Calculated properties

r2SCAN meta-GGA predicts that B₃PN₂ (space group Cmcm, No. 63) (remark: doubtful: it includes the strain energy of another functional's geometry) has an energy of mixing from BN and BP in the P63/mmc structure of 287.3 meV/atom.